First-principles data

| Formula | Space group | System | Theory | Surface energy [J/m²] |
|---|---|---|---|---|
| Ta2Ni21B6 | Fm-3m | (3 1 1) surface plane, no spin | r²SCAN | 2.75 |